{"compound": "polar orthorhombic zirconium(IV) oxide", "system": "Ar in an interstitial position", "method": "DD-RSH-CAM", "remark": "the carriers may be the host's own; a lower state may be missing; a charge may not be stable; this method missed its lab check", "transition level above valence band (0/-1) [eV]": 5.37, "transition level below conduction band (0/-1) [eV]": 1.09, "transition level above valence band (-1/-2) [eV]": 5.52, "transition level below conduction band (-1/-2) [eV]": 0.95}
{"compound": "c-boron nitride", "system": "W in an interstitial position", "method": "G0W0 from r²SCAN + r²SCAN relaxation energies", "remark": "a lower state may be missing; not converged with the cell's size; spin-orbit coupling matters here, and is left out; less sure for a partly filled d or f shell; an unsure finite-size correction; the host's gap may be too narrow; not checked against measurements", "transition level above valence band (+3/+2) [eV]": 1.81, "transition level above valence band (+2/+1) [eV]": 2.28}
{"compound": "monoclinic hafnium(IV) oxide", "space_group": "P2₁/c, No. 14", "system": "Ir in an interstitial position, μ_tot(q = +3) = 0 μB, μ_tot(q = +2) = 1 μB", "method": "HISS", "remark": "an unsure charge correction; this method missed its lab check", "transition level above valence band (+3/+2) [eV]": 2.44, "transition level below conduction band (+3/+2) [eV]": 4.13}
{"compound": "wurtzite zinc monoxide", "system": "Cu in an interstitial position", "method": "HSE06 + a hydrogenic model with r²SCAN's band mass", "remark": "a lower state may be missing; less sure for a partly filled d or f shell; the host's gap may be too narrow; this method missed its lab check", "transition level above valence band (+1/0) [eV]": 2.51, "transition level below conduction band (+1/0) [eV]": 0.03}
{"compound": "Cu on S's site in free-standing monolayer 2H-MoS2", "method": "r²SCAN+rVV10 + SOC", "remark": "such values missed their lab check", "transition level above valence band (+1/0) [eV]": 0.50, "transition level below conduction band (+1/0) [eV]": 1.23, "transition level relative to the vacuum level (+1/0) [eV]": -5.63, "transition level above valence band (0/-1) [eV]": 1.47, "transition level below conduction band (0/-1) [eV]": 0.26, "transition level relative to the vacuum level (0/-1) [eV]": -4.66}
{"compound": "O_i in amorphous InGaZnO₄ with a low mass density of 4.75 g/cm³", "system": "site forming a peroxide in charge state 0, one O bonded to Ga (1.89 Å) and In (2.15 Å), the other to Zn (2.05 Å) and In (2.22 Å)", "method": "DFT (r2SCAN)", "remark": "a learned potential made the glass; not checked against measurements, and a related check on crystals missed; one site in one model; includes a lasting rearrangement of the glass", "transition level above valence band (0/-2) [eV]": 0.34}
{"compound": "4H-carborundum", "system": "substitutional Au impurity at the Si site, at the h site of Si, total magnetic moment 2 μ_B for q = -1 and 1 μ_B for q = -2", "method": "DFT (r2SCAN)", "remark": "this method missed its lab check", "transition level above valence band (-1/-2) [eV]": 1.82, "transition level below conduction band (-1/-2) [eV]": 0.78}
{"compound": "elemental silicon-I", "system": "vanadium in an interstitial position, μ_tot(q = +1) = 4 μB, μ_tot(q = 0) = 5 μB", "method": "HISS", "remark": "the spin is unsure; this level is far from its measurements; this method missed its lab check", "transition level above valence band (+1/0) [eV]": 1.38, "transition level below conduction band (+1/0) [eV]": 0.04}